Calculations on VP4 (space group C2/c) with HSE06 yield a calculated bandgap energy of 0.00 eV.
Calculations on Y3TaO7 (space group Cmcm) with DD-PBE0 yield a calculated bandgap energy of 5.79 eV.
With LDA+U, we obtain for MgBeZnSe3 (space group P3m1) (+3.6% shear strain between [1-100] and [0001]) a calculated bandgap energy of 1.97 eV.
Calculations on CuGeAsSe (space group R3m) with r2SCAN-L yield a calculated bandgap energy of 0.00 eV.